DFT results

β-Si3N4 (P63/m), interstitial H, charge -1, Cs symmetry, local vibrational mode: the 2nd highest of 3 by PBEsol at r2SCAN's lattice → harmonic vibrational frequency 1717 1/cm
gaseous NiMe2, name: dimethylnickel by ωB97M-V//ωB97X-D3(BJ) (remark: a ground state's spin is unsure; spin-contaminated) → energy of the optimised cation relative to the vertically ionised molecule -1.14 eV
Mn impurity at the bcc-Mo Σ19(116)[1-10] STGB, one solute atom per 0.61 nm² by r2SCAN (remark: not checked against measurements) → surface binding energy of the solute relative to a substitutional site in bulk Mo, negative for binding, at the most stable site on either fracture surface -1.36 eV
W substituting for Ti at the 180° domain wall on (100) in tetragonal BaTiO3, with a and b clamped to SrTiO3, charge +2, defect at (0.5, 0.5, 0.5) of the non-polar parent's cell, one defect per 65 Å² of wall, wall moving held flat by PBEsol on r2SCAN+rVV10 geometries (remark: not checked against measurements; uncorrected for its images' field, which can attract the wall) → activation energy for the domain wall to step through the defect (easier direction) 0.254 eV, Ea for the wall step through the defect, harder direction 0.254 eV, highest overall energy barrier for domain-wall motion past the defect in the easier direction 0.310 eV, overall DW propagation barrier across the defect site (harder direction) 0.310 eV